Calculated properties

When tetragonal ordered In0.5Ga0.5Sb0.5As0.5 (P4/nmm) is calculated with r2SCAN+SOC, the formation enthalpy is 0.00 eV per atom. We ran MACE-MPA-0 (machine-learned potential) on TiPtAg (P4/nmm) and found that its bulk elastic modulus is 143 GPa. We ran mBEEF on FePtSi2 (P4/mmm) and found that its DOS near EF (about ±0.2 eV) is 0.260 states/eV per atom, its ⟨vF⟩ is 7.983 10⁵ m/s, its degree of spin polarisation around EF is 16.65 % and its largest local magnetic moment (spin contribution) is 1.581 μB. When HgCdSe2 (Pmc21) is calculated with HSE06, the volume is 29.3 A^3/atom.